Computed values

1. gaseous NEtMe2, name: ethyldimethylamine: binary-encounter-Bethe (BEB) theory on G0W0 levels//ωB97X-D3(BJ) (remark: this method missed its lab check) peak total electron-impact ionization cross section 14.6 Å²
2. unpassivated silicon (100) in the p(2×2) tilted-dimer structure, F atom (bonded to S; one of 4 alike) of intact adsorbed SF4, 0.85 nm⁻² coverage: r2SCAN ΔSCF on r2SCAN+rVV10 geometries (remark: not checked against measurements; at best metastable, as a reacted form is lower) core-level F 1s binding-energy shift (relative to F bonded to S in gaseous SF4, a mean over 4 such atoms) -4.20 eV, initial-state part of the F 1s shift (relative to F bonded to S in gaseous SF4, a mean over 4 such atoms) -1.29 eV, final-state (screening) part of the F 1s shift (relative to F bonded to S in gaseous SF4, a mean over 4 such atoms) -2.91 eV
3. near-interface H interstitial at Si3N4 on GaN(1-100), 2.2 Å deep on the GaN side of interface 2, q = +1 bonds to 1 N, q = -1 bonds to 3 Ga: HSE06 hybrid DFT (remark: one site in one model; shallow levels aren't counted; its rebonding leaves an atom further out short of a bond) stable charge with the Fermi level at the VBM of GaN 1 e, stable charge with the Fermi level at the CBM of GaN -1 e
4. clean RuAl(110), ordered monolayer of the carboxylic acid C12H24O2 (R-COOH → RCOO* + ½ H2, R = undecyl), 3.19 molecules/nm², 2 per cell: r2SCAN+rVV10 on rev-vdW-DF2 geometries (remark: not checked against measurements; r2SCAN+rVV10's magnetism here may be an artefact) reaction energy per molecule (from the uncoated surface and the gas, negative if favourable) -2.17 eV, work function of the uncoated surface 4.81 eV
5. monoclinic zirconium(IV) oxide, Cu substitutional on Zr, spin-polarized, total moment 0 μB at charge state -1 and 1 μB at charge state -2: HISS + one-dimensional multiphonon theory with HSE06 coupling (remark: the spin is unsure; the host also self-traps holes; other routes probably dominate; such values missed their lab check badly, and real capture can be far faster) direct multiphonon capture cross-section at 300 K (hole capture at charge -2) 1e-15 cm²
6. tungsten monocarbide (space group P-6m2, hexagonal), Be substitutional on C, rich limits from the elemental reference phases or the onset of spontaneous vacancy formation, neglecting secondary compound phases: r2SCAN meta-GGA (remark: not checked against measurements) solution energy (W-rich, Be from bulk Be) 3.40 eV, solution energy (C-rich, Be from bulk Be) 3.86 eV
7. amorphous oxide of Ga and Zn in the atomic ratio 5:1, Ga atom (bonded to 4 O; 2.43 Å from the defect) at interstitial H (charge -1; as a hydroxyl; nearest metals Ga at 2.4 Å, Ga at 2.5 Å, Ga at 2.8 Å, Ga at 3.0 Å and Ga at 3.2 Å): LAK on r2SCAN geometries (remark: such values missed their lab check; a learned potential made the glass; metals trap two of the electrons; includes a lasting rearrangement of the glass) quadrupole coupling C_Q of ⁷¹Ga 18.3 MHz
8. α-cristobalite SiO2(101) with 4.9 single silanols per nm², band of the O-H stretch of weakly hydrogen-bonded OH bonded to Si (the lower in wavenumber of 2 such; one mode per cell) at the reacting site before the step O-HfI3* + H2O → O-HfI2(OH)* + HI (earlier: HfI4 binds at O-H and loses I as HI), 1.6 nm² cell: r2SCAN+rVV10 (remark: such values missed their lab check in r2SCAN+rVV10; rough for a hydrogen-bonded group) anharmonic wavenumber (Morse estimate) 3510 cm-1